DFT results

## β-cristobalite SiO2 (space group I-42d, no. 122)
BKS (force field) results
remark: doubtful
ΔE (vs. P3121 phase): 84.00 meV per atom